DFT results

[r²SCAN] IrInS4 [P2/m, #10]: electron effective mass m* = 0.41 m_e
[PBEsol] Mg2SnSiN4 [I-4, #82], uniaxially strained by -2% along [001]: average strain perpendicular to the loading direction = 0.808 %
[SevenNet-l3i5 (machine-learned potential)] Ga7As4Sb3 [R3, #146]: formation energy per atom = -0.24 eV/atom
[RPA@r²SCAN] NiReS4 [Cmmm, #65]: formation energy per atom = -0.22 eV/atom